Computed values

Q: What does DFT (r2SCAN) give for Mg₃Pd₃Au₂(010) surface (space group Pbam, orthorhombic)?
A: The specific surface energy is 1.3 J/m2.

Q: What does r2SCAN+rVV10 give for Ga₄GeAs₂S(211) surface (space group I4̄2m, tetragonal)?
A: The specific surface energy is 0.9 J/m2.

Q: What does DFT (r2SCAN) give for the (100) surface of SrMg3Cd12Te16 (space group I-43m)?
A: The specific surface energy is 0.5 J/m2.

Q: What does r2SCAN+rVV10 give for BN(010) surface (space group Fmm2, orthorhombic)?
A: The specific surface energy is 0.2 J/m2.

Task: estimate the r2SCAN+rVV10 result for Cu₂MgSiTe₄ (space group I4̄, tetragonal).
Answer: mass per unit volume 5.22 g/cm3, signed distance to the hull of all other phases (positive above) 39 meV atom⁻¹ and atomization energy per atom 3.42 eV per atom

Q: What does r2SCAN+rVV10 give for Na15Ba12HfAs16 (space group P1)?
A: The formation energy per atom is -1.0 eV per atom.

Q: What does hybrid DFT (HSE06) give for Ca3PtAs2 (space group Pnma)?
A: The calculated minimum direct band gap is 0.43 eV and the calculated band gap with SOC is 0.42 eV.

Task: estimate the DFT (r2SCAN) result for a neutral O vacancy in Ba2MgSi2O7 (space group P-421m).
Answer: change in total supercell magnetisation on introducing a vacancy 0.00 Bohr magnetons

Q: What does r2SCAN+rVV10 give for HgAu₂GeTe₂Se₂ (space group C2, monoclinic)?
A: The volume per atom is 27 Å^3/atom.

Task: estimate the DFT (r2SCAN) result for Ag₂CdGeTe₂Se₂ (space group C2, monoclinic).
Answer: r2SCAN high-frequency relative permittivity 9.78

Task: estimate the hybrid DFT (HSE06) result for GeSiSe₃ (space group C2/m, monoclinic).
Answer: calculated energy gap 1.4 eV

Q: What does DFT (r2SCAN) give for RhGaGe(100) surface (space group P2₁/m, monoclinic)?
A: The E_ads(H) from r2SCAN is 0.014 eV.